Computed values

r2SCAN+rVV10+SOC predicts that LaPdGe2Si (I4mm, No. 107) has a mean atomic volume of 19.4 Å3/atom. GGA-PBEsol gives Cs2LiAlCl6 (Fm-3m) (+2.25% biaxial strain in the (111) plane) a mean atomic volume of 25.7 Å3/atom. r2SCAN+D3(BJ) predicts that Ti3SSe3Te2 (P3m1, No. 156) has a mean atomic volume of 23.2 Å3/atom. GGA-PBEsol gives Cd3HgSTe3 (P3m1) a mean atomic volume of 31.8 Å3/atom.